{"formula": "Sr2CoAg", "sg": "Pnma, #62", "xc": "PBE", "length of lattice vector a [Å]": 16.83, "unit-cell edge length b [Å]": 4.498, "unit-cell parameter c [Å]": 6.210}
{"formula": "Ti3MoCN", "sg": "Imm2, #44", "case": "-1.5% uniaxial strain along [010]", "xc": "r2SCAN", "length of lattice vector a [Å]": 4.174, "unit-cell edge length b [Å]": 4.190, "unit-cell parameter c [Å]": 8.746, "density [g/cm3]": 5.766, "mean NN distance [Å]": 2.045, "minimum first-shell coordination distance d_min of N [Å]": 2.053}